{"formula": "freestanding (-111)-oriented monoclinic ZrO2 (P21/c) thin film with a thickness of 6 cation layers", "case": "Zr-site Sr doping in the second metal layer, 1 Sr and 1 vacant O site per 44 Å² of film, uncapped", "xc": "r2SCAN+rVV10", "remark": "not checked against measurements; includes a move of the O vacancy to the surface", "shortest Sr–vacancy distance d(Sr–V_O) [Å]": 4.99}